Simulation summary

We ran r2SCAN on the point defect H(O) in wurtzite beryllia (P6₃mc) (remark: this charge state isn't settled) and found that its distance from the H atom to its nearest neighbour, Be (charge -3) is 1.35 Å and its displacement of the H atom from the lattice site (charge -3) is 1.45 Å.